DFT results

## amorphous HfO<sub>2</sub> film surface with an areal OH density of 6.7/nm², reaction [C6H6N]* + LaCp3 → C5H5* + [C6H6N]La(C5H5)2 (LaCp3 = tris(cyclopentadienyl)lanthanum) at a full inhibitor layer of aniline (bound by aniline + OH* → C6H6N* + H2O; 4.2 per nm²), 1.19 nm² cell, gas at 10 Pa
transition-state theory on optB88-vdW//r2SCAN+rVV10 results
remark: not checked against measurements; one patch of a glass that a learned potential made; with estimated vibrations
Arrhenius desorption energy E<sub>des</sub> of the gaseous product, T = 250 °C: 1.69 eV
250 °C desorption rate constant of the gaseous product, as log10(k/s⁻¹): 3.3